Simulation summary

formula, symmetry, system, theory, surface energy γ [J m-2]
Sc-Cr-Co compound Sc2CrCo3, #194, (0001) facet, r²SCAN+rVV10, 2.0
stibnite-type BiSbSe3, -, (301) facet, r²SCAN+rVV10, 0.3